[HSE06 (partly with r2SCAN force constants) + T-matrix and Boltzmann transport] 4H-SiC (space group P63mc), Ag on Si's site, 4H polytype, hexagonal (h) Si site, neutral, 3 unpaired electrons, 1e20 defects/cm³ (remark: the same calculation in r2SCAN missed its lab check; leaves out scattering by the defect's spin or reorientation; from a small supercell, whose images affect the defect strongly): mean phonon-defect scattering rate from the force-constant change alone (2 THz) = 0.22 ns⁻¹, mean phonon-defect scattering rate from the force-constant change alone (3 THz) = 1.3 ns⁻¹, mean phonon-defect scattering rate from the force-constant change alone (4 THz) = 5.0 ns⁻¹, mean phonon-defect scattering rate from the force-constant change alone (6 THz) = 100 ns⁻¹, mean phonon-defect scattering rate from the force-constant change alone (8 THz) = 120 ns⁻¹, mean phonon-defect scattering rate from the force-constant change alone (12 THz) = 89 ns⁻¹
[PBEsol (partly with r2SCAN force constants) + T-matrix and Boltzmann transport] ZnInGaO4 (space group R3m), Zr on In's site, ordered model, charge +1, no free-carrier scattering, 1e20 defects/cm³ (remark: the same calculation in r2SCAN missed its lab check on dopants that give free carriers; the defect's scattering is probably a little low; the change in the bonds probably reaches beyond the atoms calculated; the real, disordered material conducts heat much less well): mean phonon-defect scattering rate from the force-constant change alone (0.5 THz) = 0.0024 ns⁻¹, mean phonon-defect scattering rate from the force-constant change alone (1 THz) = 0.037 ns⁻¹, mean phonon-defect scattering rate from the force-constant change alone (1.5 THz) = 0.22 ns⁻¹, mean phonon-defect scattering rate from the force-constant change alone (2 THz) = 1.4 ns⁻¹, mean phonon-defect scattering rate from the force-constant change alone (3 THz) = 15 ns⁻¹, mean phonon-defect scattering rate from the force-constant change alone (4 THz) = 36 ns⁻¹
[r2SCAN + T-matrix and Boltzmann transport] zinc-blende InP (space group F-43m), Ta atom occupying an In lattice site (Ta_In), 1×10^20 uncharged defects per cm³, each with 2 unpaired electrons (remark: this method missed its lab check; leaves out scattering by the defect's spin or reorientation): mean phonon-defect scattering rate from the force-constant change alone (0.5 THz) = 0.014 ns⁻¹, mean phonon-defect scattering rate from the force-constant change alone (1 THz) = 0.32 ns⁻¹, mean phonon-defect scattering rate from the force-constant change alone (1.5 THz) = 3.9 ns⁻¹, mean phonon-defect scattering rate from the force-constant change alone (2 THz) = 25 ns⁻¹, mean phonon-defect scattering rate from the force-constant change alone (3 THz) = 34 ns⁻¹
[r2SCAN + T-matrix and Boltzmann transport] monoclinic ZrO2, Zn atom occupying a Zr lattice site (Zn_Zr), q = -2, n_def = 1 × 10²⁰ cm⁻³, no scattering by free carriers (remark: this method missed its lab check on dopants that give free carriers; the defect's scattering is probably a little low; the host's anharmonic force constants fit less well than usual): mean phonon-defect scattering rate from the force-constant change alone (1.5 THz) = 6.9 ns⁻¹, mean phonon-defect scattering rate from the force-constant change alone (2 THz) = 42 ns⁻¹, mean phonon-defect scattering rate from the force-constant change alone (3 THz) = 140 ns⁻¹, mean phonon-defect scattering rate from the force-constant change alone (4 THz) = 120 ns⁻¹, mean phonon-defect scattering rate from the force-constant change alone (6 THz) = 120 ns⁻¹, mean phonon-defect scattering rate from the force-constant change alone (8 THz) = 130 ns⁻¹
[r2SCAN + T-matrix and Boltzmann transport] zinc-blende AlP (space group F-43m), Co on Al's site, charge -1, 3 unpaired electrons, no free-carrier scattering, 1e20 defects/cm³ (remark: this method missed its lab check on dopants that give free carriers; the defect's scattering is probably a little low; leaves out scattering by the defect's spin or reorientation): mean phonon-defect scattering rate from the force-constant change alone (1 THz) = 0.018 ns⁻¹, mean phonon-defect scattering rate from the force-constant change alone (1.5 THz) = 0.099 ns⁻¹, mean phonon-defect scattering rate from the force-constant change alone (2 THz) = 0.33 ns⁻¹, mean phonon-defect scattering rate from the force-constant change alone (3 THz) = 1.8 ns⁻¹, mean phonon-defect scattering rate from the force-constant change alone (4 THz) = 6.8 ns⁻¹, mean phonon-defect scattering rate from the force-constant change alone (6 THz) = 15 ns⁻¹
[r2SCAN + T-matrix and Boltzmann transport] diamond cubic Si (space group Fd-3m), substitutional Nb impurity (Nb_Si), defect charge +1, Nb in a relaxed off-site position, scattering by free carriers excluded, 1e20 defects per cm³ (remark: this method missed its lab check on dopants that give free carriers): mean phonon-defect scattering rate from the force-constant change alone (1 THz) = 0.18 ns⁻¹, mean phonon-defect scattering rate from the force-constant change alone (1.5 THz) = 1.0 ns⁻¹, mean phonon-defect scattering rate from the force-constant change alone (2 THz) = 3.8 ns⁻¹, mean phonon-defect scattering rate from the force-constant change alone (3 THz) = 43 ns⁻¹, mean phonon-defect scattering rate from the force-constant change alone (4 THz) = 120 ns⁻¹, mean phonon-defect scattering rate from the force-constant change alone (6 THz) = 110 ns⁻¹
[PBEsol (partly with r2SCAN force constants) + T-matrix and Boltzmann transport] cubic diamond (C), F interstitial (F_i), charge-neutral paramagnetic centers with 1 unpaired electron, N_def = 1×10^20 cm^-3 (remark: the same calculation in r2SCAN missed its lab check; leaves out scattering by the defect's spin or reorientation; from a small supercell, whose images affect the defect strongly; rough, as an atom is too loosely held to be harmonic): mean phonon-defect scattering rate from the force-constant change alone (4 THz) = 1.4 ns⁻¹, mean phonon-defect scattering rate from the force-constant change alone (6 THz) = 25 ns⁻¹, mean phonon-defect scattering rate from the force-constant change alone (8 THz) = 260 ns⁻¹, mean phonon-defect scattering rate from the force-constant change alone (12 THz) = 64 ns⁻¹, mean phonon-defect scattering rate from the force-constant change alone (16 THz) = 100 ns⁻¹, mean phonon-defect scattering rate from the force-constant change alone (24 THz) = 100 ns⁻¹
[PBEsol (partly with r2SCAN force constants) + T-matrix and Boltzmann transport] zinc-blende BAs, Co atom occupying a B lattice site (Co_B), defect conc. 1E20/cm3, q = -1, 3 unpaired e⁻, excl. free-carrier scattering (remark: the same calculation in r2SCAN missed its lab check on dopants that give free carriers; leaves out scattering by the defect's spin or reorientation; from a small supercell, whose images affect the defect strongly): mean phonon-defect scattering rate from the force-constant change alone (1.5 THz) = 0.23 ns⁻¹, mean phonon-defect scattering rate from the force-constant change alone (2 THz) = 0.78 ns⁻¹, mean phonon-defect scattering rate from the force-constant change alone (3 THz) = 6.1 ns⁻¹, mean phonon-defect scattering rate from the force-constant change alone (4 THz) = 85 ns⁻¹, mean phonon-defect scattering rate from the force-constant change alone (6 THz) = 47 ns⁻¹, mean phonon-defect scattering rate from the force-constant change alone (8 THz) = 27 ns⁻¹
[r2SCAN + T-matrix and Boltzmann transport] wurtzite AlN (space group P63mc), Co on Al's site, neutral, 4 unpaired electrons, 1e20 defects/cm³ (remark: this method missed its lab check; leaves out scattering by the defect's spin or reorientation): mean phonon-defect scattering rate from the force-constant change alone (2 THz) = 0.11 ns⁻¹, mean phonon-defect scattering rate from the force-constant change alone (3 THz) = 0.56 ns⁻¹, mean phonon-defect scattering rate from the force-constant change alone (4 THz) = 1.8 ns⁻¹, mean phonon-defect scattering rate from the force-constant change alone (6 THz) = 35 ns⁻¹, mean phonon-defect scattering rate from the force-constant change alone (8 THz) = 56 ns⁻¹, mean phonon-defect scattering rate from the force-constant change alone (12 THz) = 42 ns⁻¹
[r2SCAN + T-matrix and Boltzmann transport] alpha-Ga2O3, Y atom occupying a Ga lattice site (Y_Ga), charge q = 0, n_def = 1×10²⁰ cm⁻³ (remark: this method missed its lab check): mean phonon-defect scattering rate from the force-constant change alone (1.5 THz) = 0.85 ns⁻¹, mean phonon-defect scattering rate from the force-constant change alone (2 THz) = 3.2 ns⁻¹, mean phonon-defect scattering rate from the force-constant change alone (3 THz) = 41 ns⁻¹, mean phonon-defect scattering rate from the force-constant change alone (4 THz) = 79 ns⁻¹, mean phonon-defect scattering rate from the force-constant change alone (6 THz) = 34 ns⁻¹, mean phonon-defect scattering rate from the force-constant change alone (8 THz) = 84 ns⁻¹
[r2SCAN + T-matrix and Boltzmann transport] c-BN, C atom occupying a B lattice site (C_B), defect charge -1, C in a relaxed off-site position, scattering by free carriers excluded, 1e20 defects per cm³ (remark: this method missed its lab check on dopants that give free carriers; the defect's scattering is probably a little low): mean phonon-defect scattering rate from the force-constant change alone (3 THz) = 0.13 ns⁻¹, mean phonon-defect scattering rate from the force-constant change alone (4 THz) = 0.43 ns⁻¹, mean phonon-defect scattering rate from the force-constant change alone (6 THz) = 2.6 ns⁻¹, mean phonon-defect scattering rate from the force-constant change alone (8 THz) = 12 ns⁻¹, mean phonon-defect scattering rate from the force-constant change alone (12 THz) = 100 ns⁻¹, mean phonon-defect scattering rate from the force-constant change alone (16 THz) = 100 ns⁻¹
[HSE06 (partly with r2SCAN force constants) + T-matrix and Boltzmann transport] wurtzite ZnO (space group P6_3mc), C atom occupying a Zn lattice site (C_Zn), defect charge +2, C in a relaxed off-site position, scattering by free carriers excluded, 1e20 defects per cm³ (remark: the same calculation in r2SCAN missed its lab check on dopants that give free carriers; the defect's scattering is probably a little low; rough, as an atom is too loosely held to be harmonic): mean phonon-defect scattering rate from the force-constant change alone (1.5 THz) = 160 ns⁻¹, mean phonon-defect scattering rate from the force-constant change alone (2 THz) = 130 ns⁻¹, mean phonon-defect scattering rate from the force-constant change alone (3 THz) = 110 ns⁻¹, mean phonon-defect scattering rate from the force-constant change alone (4 THz) = 120 ns⁻¹
[PBEsol (partly with r2SCAN force constants) + T-matrix and Boltzmann transport] sapphire (Al2O3), Ga atom occupying an Al lattice site (Ga_Al), defect charge -2, Ga in a relaxed off-site position, scattering by free carriers excluded, 1e20 defects per cm³ (remark: the same calculation in r2SCAN missed its lab check on dopants that give free carriers; the defect's scattering is probably a little low): mean phonon-defect scattering rate from the force-constant change alone (2 THz) = 1.4 ns⁻¹, mean phonon-defect scattering rate from the force-constant change alone (3 THz) = 7.4 ns⁻¹, mean phonon-defect scattering rate from the force-constant change alone (4 THz) = 37 ns⁻¹, mean phonon-defect scattering rate from the force-constant change alone (6 THz) = 200 ns⁻¹, mean phonon-defect scattering rate from the force-constant change alone (8 THz) = 190 ns⁻¹, mean phonon-defect scattering rate from the force-constant change alone (12 THz) = 240 ns⁻¹
[HSE06 (partly with r2SCAN force constants) + T-matrix and Boltzmann transport] zinc-blende GaP, Co atom occupying a Ga lattice site (Co_Ga), defect conc. 1E20/cm3, q = -1, 3 unpaired e⁻, excl. free-carrier scattering (remark: the same calculation in r2SCAN missed its lab check on dopants that give free carriers; the defect's scattering is probably a little low; leaves out scattering by the defect's spin or reorientation; the change in the bonds probably reaches beyond the atoms calculated): mean phonon-defect scattering rate from the force-constant change alone (0.5 THz) = 0.0040 ns⁻¹, mean phonon-defect scattering rate from the force-constant change alone (1 THz) = 0.067 ns⁻¹, mean phonon-defect scattering rate from the force-constant change alone (1.5 THz) = 0.36 ns⁻¹, mean phonon-defect scattering rate from the force-constant change alone (2 THz) = 1.3 ns⁻¹, mean phonon-defect scattering rate from the force-constant change alone (3 THz) = 6.0 ns⁻¹
[r2SCAN + T-matrix and Boltzmann transport] zinc-blende Ge0.5Si0.5, B interstitial (B_i), ordered cell, defect charge +1, defect density 1e20 cm⁻³, scattering by free carriers not included (remark: this method missed its lab check on dopants that give free carriers; the real, disordered material conducts heat much less well): mean phonon-defect scattering rate from the force-constant change alone (0.5 THz) = 0.0012 ns⁻¹, mean phonon-defect scattering rate from the force-constant change alone (1 THz) = 0.027 ns⁻¹, mean phonon-defect scattering rate from the force-constant change alone (1.5 THz) = 0.22 ns⁻¹, mean phonon-defect scattering rate from the force-constant change alone (2 THz) = 1.4 ns⁻¹, mean phonon-defect scattering rate from the force-constant change alone (3 THz) = 38 ns⁻¹, mean phonon-defect scattering rate from the force-constant change alone (4 THz) = 89 ns⁻¹
[PBEsol (partly with r2SCAN force constants) + T-matrix and Boltzmann transport] diamond-cubic Ge, substitutional Hf impurity (Hf_Ge), q = 0, Hf displaced into an interstitial–vacancy-like geometry, n_def = 1 × 10²⁰ cm⁻³ (remark: the same calculation in r2SCAN missed its lab check; rough, as its electronic state depends on the k-points; the host's gap nearly or wholly closes in this functional; rough, as an atom is too loosely held to be harmonic; sensitive to a small gap between the defect's levels): mean phonon-defect scattering rate from the force-constant change alone (0.5 THz) = 31 ns⁻¹, mean phonon-defect scattering rate from the force-constant change alone (1 THz) = 32 ns⁻¹, mean phonon-defect scattering rate from the force-constant change alone (1.5 THz) = 38 ns⁻¹, mean phonon-defect scattering rate from the force-constant change alone (2 THz) = 110 ns⁻¹, mean phonon-defect scattering rate from the force-constant change alone (3 THz) = 140 ns⁻¹, mean phonon-defect scattering rate from the force-constant change alone (4 THz) = 140 ns⁻¹
[HSE06 (partly with r2SCAN force constants) + T-matrix and Boltzmann transport] ZB GaAs, H interstitial (H_i), q = -1, n_def = 1 × 10²⁰ cm⁻³, no scattering by free carriers (remark: the same calculation in r2SCAN missed its lab check on dopants that give free carriers; the defect's scattering is probably a little low; from a small supercell, whose images affect the defect strongly): mean phonon-defect scattering rate from the force-constant change alone (0.5 THz) = 0.038 ns⁻¹, mean phonon-defect scattering rate from the force-constant change alone (1 THz) = 0.89 ns⁻¹, mean phonon-defect scattering rate from the force-constant change alone (1.5 THz) = 17 ns⁻¹, mean phonon-defect scattering rate from the force-constant change alone (2 THz) = 79 ns⁻¹, mean phonon-defect scattering rate from the force-constant change alone (3 THz) = 42 ns⁻¹, mean phonon-defect scattering rate from the force-constant change alone (4 THz) = 96 ns⁻¹
[PBEsol (partly with r2SCAN force constants) + T-matrix and Boltzmann transport] rock-salt MgO, Ni atom occupying a Mg lattice site (Ni_Mg), 1×10^20 uncharged defects per cm³, each with 2 unpaired electrons (remark: the same calculation in r2SCAN missed its lab check; leaves out scattering by the defect's spin or reorientation): mean phonon-defect scattering rate from the force-constant change alone (2 THz) = 0.024 ns⁻¹, mean phonon-defect scattering rate from the force-constant change alone (3 THz) = 0.12 ns⁻¹, mean phonon-defect scattering rate from the force-constant change alone (4 THz) = 0.40 ns⁻¹, mean phonon-defect scattering rate from the force-constant change alone (6 THz) = 2.2 ns⁻¹, mean phonon-defect scattering rate from the force-constant change alone (8 THz) = 13 ns⁻¹, mean phonon-defect scattering rate from the force-constant change alone (12 THz) = 26 ns⁻¹
[r2SCAN + T-matrix and Boltzmann transport] bromellite (BeO), Si atom occupying a Be lattice site (Si_Be), charge q = 0, n_def = 1×10²⁰ cm⁻³ (remark: this method missed its lab check): mean phonon-defect scattering rate from the force-constant change alone (3 THz) = 61 ns⁻¹, mean phonon-defect scattering rate from the force-constant change alone (4 THz) = 110 ns⁻¹, mean phonon-defect scattering rate from the force-constant change alone (6 THz) = 180 ns⁻¹, mean phonon-defect scattering rate from the force-constant change alone (8 THz) = 150 ns⁻¹, mean phonon-defect scattering rate from the force-constant change alone (12 THz) = 130 ns⁻¹, mean phonon-defect scattering rate from the force-constant change alone (16 THz) = 150 ns⁻¹
[r2SCAN + T-matrix and Boltzmann transport] zinc-blende AlAs (space group F-43m), Sb on As's site, neutral, 1e20 defects/cm³ (remark: this method missed its lab check): mean phonon-defect scattering rate from the force-constant change alone (0.5 THz) = 0.0010 ns⁻¹, mean phonon-defect scattering rate from the force-constant change alone (1 THz) = 0.020 ns⁻¹, mean phonon-defect scattering rate from the force-constant change alone (1.5 THz) = 0.15 ns⁻¹, mean phonon-defect scattering rate from the force-constant change alone (2 THz) = 0.89 ns⁻¹, mean phonon-defect scattering rate from the force-constant change alone (3 THz) = 15 ns⁻¹, mean phonon-defect scattering rate from the force-constant change alone (4 THz) = 11 ns⁻¹